{"compound": "amorphous SiO₂ with an OH coverage of 4.1 nm⁻²", "system": "etch step (*O)3SiF + HF(g) → (*O)2SiF2 + *OH (HF breaking the Si-O back bond), at a site where one Si atom starts bonded to F at 1.58, O at 1.60, O at 1.61, O at 1.63 Å, 1.45 nm² cell", "method": "ωB97M-V//r2SCAN+rVV10", "remark": "not checked against measurements; one patch of a glass that a learned potential made; one site of one small amorphous model; the reference surface relaxed to a lower form; the surface is metastable, as it has a lower form", "adsorption energy E_ads prior to reaction, with negative values for exothermic adsorption [eV]": -0.44, "reaction energy referenced to the separated reactants [eV]": -1.32}
{"compound": "CH2CO adsorbed on Cu(111)", "method": "detailed balance with unit sticking on rev-vdW-DF2", "remark": "this method missed its lab check on binding energies", "log10 k_des (s⁻¹) at 200 °C": 12.1, "log10 k_des (s⁻¹) at 300 °C": 12.6, "log10 k_des (s⁻¹) at 400 °C": 13.0}